{"compound": "InB4Sb5(100) slab", "space_group": "No. 44", "system": "slab thickness = 7.5 Å", "method": "DFT-r2SCAN", "surface formation energy [J/m²]": 0.76}
{"compound": "SrPtGa3(100) slab", "space_group": "No. 63", "system": "slab thickness = 9.4 Å", "method": "rev-vdW-DF2", "remark": "doubtful: it includes the strain energy of another functional's geometry", "surface formation energy [J/m²]": 1.25}
{"compound": "Ni3AuSb8(0001) slab", "space_group": "No. 148", "system": "slab thickness = 10.9 Å", "method": "DFT-PBEsol", "surface formation energy [J/m²]": 1.15}
{"compound": "YNi4Sn6(100) slab", "space_group": "No. 121", "system": "slab thickness = 10.1 Å", "method": "DFT (LDA)", "surface formation energy [J/m²]": 1.05}
{"compound": "CsRbSb2S4", "space_group": "C2", "system": "(100) surface, 7.9 Å film", "method": "optPBE-vdW", "remark": "doubtful: it includes the strain energy of another functional's geometry", "surface formation energy [J/m²]": 0.24}
{"compound": "IrGa2(10-10) slab", "space_group": "No. 189", "system": "slab thickness = 6.1 Å", "method": "HISS", "remark": "doubtful: it includes the strain energy of another functional's geometry", "surface formation energy [J/m²]": 1.56}
{"compound": "ordered Mg0.25Zn0.75S0.25Se0.75(010) slab", "space_group": "No. 8", "system": "slab thickness = 8.0 Å", "method": "DFT-r2SCAN", "surface formation energy [J/m²]": 0.43}
{"compound": "NbMoSi(10-10) slab", "space_group": "No. 189", "system": "slab thickness = 17.9 Å", "method": "DFT (LDA)", "remark": "doubtful: it includes the strain energy of another functional's geometry", "surface formation energy [J/m²]": 3.04}
{"compound": "Ti6RhCu", "space_group": "I4/mmm", "system": "(100) surface, 10.6 Å film", "method": "DFT-HSE06", "remark": "doubtful: it includes the strain energy of another functional's geometry", "surface formation energy [J/m²]": 1.97}
{"compound": "RhCo(110) slab", "space_group": "No. 141", "system": "slab thickness = 6.4 Å", "method": "r²SCAN+rVV10", "surface formation energy [J/m²]": 2.69}
{"compound": "CaHfNi2(110) slab", "space_group": "No. 123", "system": "slab thickness = 4.5 Å", "method": "PET-OMat-S (machine-learned potential)", "surface formation energy [J/m²]": 0.95}
{"compound": "Cr4SnS8", "space_group": "F-43m", "system": "(001) surface, 10.0 Å film", "method": "DFT-HSE06", "remark": "doubtful: it includes the strain energy of another functional's geometry", "surface formation energy [J/m²]": 0.28}
{"compound": "Ba5Mg4In4", "space_group": "C2/m", "system": "(101) surface, 9.4 Å film", "method": "AM05", "remark": "doubtful: it includes the strain energy of another functional's geometry", "surface formation energy [J/m²]": 0.61}
{"compound": "Rb2LiAlH6(110) slab", "space_group": "No. 225", "system": "slab thickness = 11.3 Å", "method": "DFT-r2SCAN", "surface formation energy [J/m²]": 0.39}
{"compound": "Mg4Pt2PdAg(11-20) slab", "space_group": "No. 166", "system": "slab thickness = 11.2 Å", "method": "DFT-HSE06", "remark": "doubtful: it includes the strain energy of another functional's geometry", "surface formation energy [J/m²]": 1.11}
{"compound": "Na2TlPS4(100) slab", "space_group": "No. 121", "system": "slab thickness = 10.6 Å", "method": "r²SCAN+rVV10", "surface formation energy [J/m²]": 0.40}
{"compound": "Y3CuO6", "space_group": "P-1", "system": "(110) surface, 5.8 Å film", "method": "SevenNet-l3i5 (machine-learned potential)", "surface formation energy [J/m²]": 0.82}
{"compound": "W2Pt4Ni3", "space_group": "C2/m", "system": "(001) surface, 15.1 Å film", "method": "DFT-r2SCAN", "surface formation energy [J/m²]": 2.50}
{"compound": "WPt3Cu2(110) slab", "space_group": "No. 123", "system": "slab thickness = 5.9 Å", "method": "DFT-r2SCAN", "surface formation energy [J/m²]": 2.34}
{"compound": "LiBi(110) slab", "space_group": "No. 123", "system": "slab thickness = 11.8 Å", "method": "r²SCAN+SOC", "remark": "doubtful: it includes the strain energy of another functional's geometry", "surface formation energy [J/m²]": 0.31}
{"compound": "YRuO4(001) slab", "space_group": "No. 14", "system": "slab thickness = 10.8 Å", "method": "DFT-r2SCAN", "surface formation energy [J/m²]": 1.19}
{"compound": "WAl(111) slab", "space_group": "No. 227", "system": "slab thickness = 10.8 Å", "method": "DFT-PBEsol", "surface formation energy [J/m²]": 2.29}
{"compound": "Fe3Co2Ni(110) slab", "space_group": "No. 99", "system": "slab thickness = 6.9 Å", "method": "DFT-HSE06", "remark": "doubtful: it includes the strain energy of another functional's geometry", "surface formation energy [J/m²]": 1.76}
{"compound": "In2AlN2P(010) slab", "space_group": "No. 44", "system": "slab thickness = 10.0 Å", "method": "PET-OMAD-S (machine-learned potential)", "surface formation energy [J/m²]": 0.08}
{"compound": "CaYSe2F(100) slab", "space_group": "No. 129", "system": "slab thickness = 5.9 Å", "method": "BEEF-vdW", "remark": "doubtful: it includes the strain energy of another functional's geometry", "surface formation energy [J/m²]": 0.82}
{"compound": "RhCu5(100) slab", "space_group": "No. 65", "system": "slab thickness = 5.5 Å", "method": "PET-MAD-S 1.6 (machine-learned potential)", "surface formation energy [J/m²]": 1.91}
{"compound": "TiNi5Cu2(100) slab", "space_group": "No. 139", "system": "slab thickness = 5.4 Å", "method": "EAM (force field)", "surface formation energy [J/m²]": 1.72}
{"compound": "Fe3Pt2Ni(100) slab", "space_group": "No. 12", "system": "slab thickness = 12.8 Å", "method": "r²SCAN+rVV10", "remark": "doubtful: it includes the strain energy of another functional's geometry", "surface formation energy [J/m²]": 1.89}
{"compound": "Fe6CoPd5(001) slab", "space_group": "No. 71", "system": "slab thickness = 16.8 Å", "method": "PET-OMat-S (machine-learned potential)", "surface formation energy [J/m²]": 1.74}
{"compound": "La3RhAu", "space_group": "Cmcm", "system": "(100) surface, 8.2 Å film", "method": "DFT-r2SCAN", "surface formation energy [J/m²]": 0.92}
{"compound": "NbRuNiAl(100) slab", "space_group": "No. 119", "system": "slab thickness = 8.0 Å", "method": "r²SCAN+rVV10", "surface formation energy [J/m²]": 2.66}
{"compound": "ordered Cd0.4Hg0.2Zn0.4Se(11-20) slab", "space_group": "No. 160", "system": "slab thickness = 8.3 Å", "method": "MACE-MPA-0 (machine-learned potential)", "surface formation energy [J/m²]": 0.20}